Ta2MoN3 (P-6m2, No. 187), P atom occupying a N lattice site (next to 6 Ta), 1 in 12; r²SCAN; substitution energy E_sub: 3.12 eV
orthorhombic lanthanum lutetium oxide, Hf atom occupying a Lu lattice site, 1 in 8; SevenNet-l3i5 (machine-learned potential); substitution energy E_sub: 0.75 eV